Computed values

[r2SCAN] Zn4Li6Sr (space group P-6m2), on the lattice of SrMg6Zn4: K0 = 19 GPa
[PET-OMAD-S+D3(BJ) (machine-learned potential)] Hf3PtSe8 (space group P-1), P-1 order: K0 = 45 GPa
[MACE-MPA-0 (machine-learned potential)] Au2AsPS8 (space group P-4): K0 = 17 GPa
[r2SCAN] GaV2B (space group P6_3/mmc): K0 = 169 GPa